Sc3AsTe3 (I4132) was studied in r²SCAN, where its shear modulus equals 36 GPa and its Young's modulus equals 86 GPa. Within r2SCAN+rVV10, Cu2HgSnTe4 (I-4) is found to have a shear modulus of 20 GPa and a Young's modulus of 54 GPa.